Simulation summary

GaMo4Se4S4 in F-43m; derived from Berry phases for the Born charges (r²SCAN); average Mo BEC: 0.45 e